α-Ga$_2$O$_3$:H (R-3c) with 1.04% of O replaced by H (6.5 × 10^20 cm^-3), periodic dopants in charge state q = 0, undoped lattice parameters from r2SCAN, w/o SOC
functional: r2SCAN meta-GGA
remark: not checked against measurements
rms electron–impurity matrix element times supercell volume at momentum transfer 0.59 Å⁻¹, 1.04 eV from the band edge: 200 eV Å³

BP (F-43m) at 3.12% Sn occupancy of the B site (1.3×10²¹ Sn atoms per cm³), periodic dopants in charge state q = 0, undoped lattice parameters from r2SCAN, w/o SOC
functional: HSE06 on r²SCAN geometries
remark: not checked against measurements
rms electron–impurity matrix element times supercell volume at momentum transfer 0.69 Å⁻¹, 0.04 eV from the band edge: 4 eV Å³

heavily doped Si (Fd-3m) with Pb substituting for 0.781% of the host atoms (3.9×10²⁰ cm⁻³), periodic dopants in charge state q = 0, undoped lattice parameters from r2SCAN, w/o SOC
functional: r2SCAN meta-GGA
remark: not checked against measurements
rms electron–impurity matrix element times supercell volume at momentum transfer 0.58 Å⁻¹, 0.04 eV from the band edge: 28 eV Å³

Si3Ge (P-4m2) with Te on 3.12% of the Ge sites (3.8×10²⁰ cm⁻³), ordered alloy, periodic array of neutral dopants, at the undoped r2SCAN lattice, no spin-orbit coupling
functional: TASK on r²SCAN geometries
remark: not checked against measurements
rms electron–impurity matrix element times supercell volume at momentum transfer 0.57 Å⁻¹, 0.21 eV from the band edge: 90 eV Å³

In-doped wurtzite CdSe (P6₃mc) with In on 2.78% of the Cd sites (4.9×10²⁰ cm⁻³), regular array of uncharged dopant atoms, r2SCAN+rVV10-optimized cell of the undoped host, spin-orbit effects omitted
functional: HSE06 on r²SCAN geometries
remark: not checked against measurements
rms electron–impurity matrix element times supercell volume at momentum transfer 0.45 Å⁻¹, 0.98 eV from the band edge: 220 eV Å³

GaN (P63mc) with Sc on 2.78% of the Ga sites (1.2×10²¹ cm⁻³), periodic array of neutral dopants, at the undoped r2SCAN lattice, no spin-orbit coupling
functional: HSE06 on r²SCAN geometries
remark: not checked against measurements
rms electron–impurity matrix element times supercell volume at momentum transfer 0.61 Å⁻¹, 1.21 eV from the band edge: 18 eV Å³

wurtzite CdS (P6₃mc) containing 1.2×10²¹ cm⁻³ of Br on the S site (6.25% substitution), regular array of uncharged dopant atoms, r2SCAN+rVV10-optimized cell of the undoped host, spin-orbit effects omitted
functional: TASK on r²SCAN geometries
remark: not checked against measurements
rms electron–impurity matrix element times supercell volume at momentum transfer 0.47 Å⁻¹, 0.85 eV from the band edge: 73 eV Å³

cubic SrTiO$_3$ (Pm-3m) with F at 4.17% of the O positions and a dopant density of 2.1 × 10²¹ /cm³, periodic dopants in charge state q = 0, undoped lattice parameters from r2SCAN, w/o SOC
functional: HSE06 on r²SCAN geometries
remark: not checked against measurements; forms that distort the whole host were lower
rms electron–impurity matrix element times supercell volume at momentum transfer 0.80 Å⁻¹, 0.09 eV from the band edge: 19 eV Å³

MgZnO$_2$ in space group Pmc2₁ doped to 1.3×10²¹ cm⁻³ with Nb on the Zn sublattice (6.25% of sites), chemically ordered alloy, periodic neutral impurities, r2SCAN lattice of the undoped host, spin-orbit coupling neglected
functional: HSE06 on r²SCAN geometries
remark: not checked against measurements
rms electron–impurity matrix element times supercell volume at momentum transfer 0.74 Å⁻¹, 1.26 eV from the band edge: 50 eV Å³

GaN (P63mc) with Al on 6.25% of the Ga sites (2.7×10²¹ cm⁻³), periodic array of neutral dopants, at the undoped r2SCAN lattice, no spin-orbit coupling
functional: TASK on r²SCAN geometries
remark: not checked against measurements
rms electron–impurity matrix element times supercell volume at momentum transfer 0.61 Å⁻¹, 1.21 eV from the band edge: 21 eV Å³

tin-doped TiO$_2$ in the anatase (I41/amd) structure (Sn on 3.12% of Ti sites, 9.1×10²⁰ Sn atoms per cm³), periodic dopants in charge state q = 0, undoped lattice parameters from r2SCAN, w/o SOC
functional: r2SCAN meta-GGA
remark: not checked against measurements
rms electron–impurity matrix element times supercell volume at momentum transfer 0.66 Å⁻¹, 0.12 eV from the band edge: 64 eV Å³

InGaZnO$_4$ (R3m) containing 1.4×10²¹ cm⁻³ of Sr_Zn defects (11.1% of Zn sites), ordered uncharged dopants in a crystal with separate gallium and zinc layers, r2SCAN-optimized lattice of the undoped material, spin-orbit effects ignored
functional: r2SCAN meta-GGA
remark: not checked against measurements
rms electron–impurity matrix element times supercell volume at momentum transfer 0.73 Å⁻¹, 1.51 eV from the band edge: 22 eV Å³

ZnO (P63mc) with Bi on 2.78% of the Zn sites (1.2×10²¹ cm⁻³), periodic array of neutral dopants, at the undoped r2SCAN lattice, no spin-orbit coupling
functional: HSE06 on r²SCAN geometries
remark: not checked against measurements
rms electron–impurity matrix element times supercell volume at momentum transfer 0.60 Å⁻¹, 1.05 eV from the band edge: 170 eV Å³

ZnSe (F-43m) at a substitutional Br doping level of 3.4×10²⁰ cm⁻³ (Se-site dopant fraction x = 1.56%), periodic dopants in charge state q = 0, undoped lattice parameters from r2SCAN, w/o SOC
functional: LAK on r²SCAN geometries
remark: not checked against measurements
rms electron–impurity matrix element times supercell volume at momentum transfer 0.48 Å⁻¹, 0.94 eV from the band edge: 85 eV Å³

InGaZnO$_4$ (R3m) containing 1.4×10²¹ cm⁻³ of B_In defects (11.1% of In sites), crystalline, separate Ga and Zn layers, periodic dopants (q = 0, site sym. m), undoped r2SCAN cell, w/o SOC
functional: r2SCAN meta-GGA
remark: not checked against measurements; another form is close in energy, and other methods may prefer it
rms electron–impurity matrix element times supercell volume at momentum transfer 0.73 Å⁻¹, 1.51 eV from the band edge: 82 eV Å³

ZnO (P63mc) with Mo on 1.39% of the Zn sites (5.9×10²⁰ cm⁻³), periodic array of neutral dopants, at the undoped r2SCAN lattice, site symmetry 3m, no spin-orbit coupling
functional: TASK on r²SCAN geometries
remark: not checked against measurements
rms electron–impurity matrix element times supercell volume at momentum transfer 0.40 Å⁻¹, 0.54 eV from the band edge: 41 eV Å³

GaN:In (P63mc, [In] = 1.2×10²¹ cm⁻³, 2.78% of Ga sites), periodic dopants in charge state q = 0, undoped lattice parameters from r2SCAN, w/o SOC
functional: LAK on r²SCAN geometries
remark: not checked against measurements
rms electron–impurity matrix element times supercell volume at momentum transfer 0.61 Å⁻¹, 1.21 eV from the band edge: 41 eV Å³

ZnO (space group P6_3mc) doped with 5.9×10²⁰ cm⁻³ of Sr replacing 1.39% of the Zn atoms, periodic dopants in charge state q = 0, undoped lattice parameters from r2SCAN, w/o SOC
functional: r2SCAN meta-GGA
remark: not checked against measurements
rms electron–impurity matrix element times supercell volume at momentum transfer 0.40 Å⁻¹, 0.54 eV from the band edge: 56 eV Å³

hafnium-doped Ga$_2$O$_3$ in the α (R-3c) phase (Hf on 3.12% of Ga sites, 1.3×10²¹ Hf atoms per cm³), periodic dopants in charge state q = 0, undoped lattice parameters from r2SCAN, w/o SOC
functional: r2SCAN meta-GGA
remark: not checked against measurements
rms electron–impurity matrix element times supercell volume at momentum transfer 0.70 Å⁻¹, 1.31 eV from the band edge: 33 eV Å³

GaSb (F-43m) at a substitutional Si doping level of 2.7×10²⁰ cm⁻³ (Ga-site dopant fraction x = 1.56%), regular array of uncharged dopant atoms, r2SCAN+rVV10-optimized cell of the undoped host, spin-orbit effects omitted
functional: TASK on r²SCAN geometries
remark: not checked against measurements
rms electron–impurity matrix element times supercell volume at momentum transfer 0.89 Å⁻¹, 0.18 eV from the band edge: 140 eV Å³

S-site-doped 2H-MoS$_2$ (P63/mmc) with an atomic ratio Te/(S + Te) of 2.08% (7.7×10²⁰ cm⁻³), bulk layered structure, periodically repeated neutral impurities, r2SCAN+rVV10 lattice of the pure host, spin-orbit coupling not included
functional: HSE06 on r²SCAN+rVV10 geometries
remark: not checked against measurements
rms electron–impurity matrix element times supercell volume at momentum transfer 1.32 Å⁻¹, 0.00 eV from the band edge: 59 eV Å³

MgZnO$_2$ in space group Pmc2₁ doped to 1.3×10²¹ cm⁻³ with Nb on the Mg sublattice (6.25% of sites), chemically ordered alloy, periodic neutral impurities, r2SCAN lattice of the undoped host, spin-orbit coupling neglected
functional: LAK on r²SCAN geometries
remark: not checked against measurements
rms electron–impurity matrix element times supercell volume at momentum transfer 0.74 Å⁻¹, 1.26 eV from the band edge: 47 eV Å³

InSb (F-43m) at a substitutional Te doping level of 2.3×10²⁰ cm⁻³ (Sb-site dopant fraction x = 1.56%), regular array of uncharged dopant atoms, r2SCAN+rVV10-optimized cell of the undoped host, spin-orbit effects omitted
functional: LAK on r²SCAN geometries
remark: not checked against measurements
rms electron–impurity matrix element times supercell volume at momentum transfer 0.83 Å⁻¹, 0.75 eV from the band edge: 110 eV Å³

ZnSe (F-43m) at a substitutional I doping level of 6.9×10²⁰ cm⁻³ (Se-site dopant fraction x = 3.12%), periodic dopants in charge state q = 0, undoped lattice parameters from r2SCAN, w/o SOC
functional: LAK on r²SCAN geometries
remark: not checked against measurements
rms electron–impurity matrix element times supercell volume at momentum transfer 0.55 Å⁻¹, 1.38 eV from the band edge: 22 eV Å³